We ran r2SCAN meta-GGA on N3 Nb1 Ta1 Zr1 in Imm2 and found that its density of states N(E) averaged over approximately E_F ± 0.2 eV is 0.327 states/eV per atom.
We ran DFT (PBEsol) on Pt6Si2Ge in P-6 and found that its crystal density is 16.39 g/cm^3, its avg. NN distance r_NN is 2.457 Å, its unit-cell parameter a is 6.547 Å, its c-axis lattice parameter is 3.546 Å and its mean first-shell distance at the Pt site is 2.689 Å.
When a two-dimensional crystal of ordered GeS₀.₅Se₀.₅ is calculated with LAK (remark: doubtful), the ionization energy is 4.31 eV.
We ran revPBE+D3 on Ga2SeS in P63mc and found that its electron effective mass m* is 0.16 m₀.
We ran GFN1-xTB (tight binding) on Al1 Ga5 N6 in P31m (+1.5% biaxial strain in the (0001) plane, other dimensions held) and found that its E(ε) − E(0) is 4.216 meV/atom and its average of the two in-plane principal stresses (tension taken as positive) is 3.337 GPa.
We ran DFT (PBE) on Cs1 O2 Y1 in P6₃/mmc and found that its electron effective mass m* is 0.46 m₀.
When ordered CsInBr₁.₅Cl₁.₅ in Fmm2 is calculated with revTPSS, the ΔE_f is -1.41 eV/atom.
We ran r2SCAN meta-GGA on high-temperature clinoenstatite (magnesium metasilicate) in C2/c (-1.5% biaxial strain in the (001) plane) and found that its E(ε) − E(0) is 3.387 meV/atom and its average of the two in-plane principal stresses (tension taken as positive) is -3.070 GPa.
We ran DFT-LDA on Mg2Cl3Br in P3m1 (remark: without LO-TO splitting) and found that its top zone-centre optical mode is 395 cm-1.
We ran PBE+D3(BJ) on Na2Cd3Se4 in P-43m and found that its mean atomic volume is 27.7 Å³ per atom.
When Cl2 Lu1 O2 Sc1 in P4mm is calculated with SevenNet-l3i5+D3(BJ) (machine-learned potential) (remark: doubtful: it relaxed to a cell whose proportions differ from the given one's by over 8%), the Hill shear modulus is 25.04 GPa, the aggregate Young's modulus Y (VRH) is 67.29 GPa, the C11 is 191.9 GPa, the C12 is 78.50 GPa, the C13 is 64.97 GPa and the C33 is 51.71 GPa.
We ran DFT (PBEsol) on MnFePtNi9 in Amm2 (+3% uniaxial strain along [100]) and found that its calculated band gap is 0.00 eV.